SevenNet-l3i5 (machine-learned potential) run on trigonal titanium niobium nitride (TiNb2N3) in P-3m1, no. 164 finished: wavenumber of the lowest-lying optical phonon at the Brillouin zone centre (negative if imaginary) = 93.94 cm^-1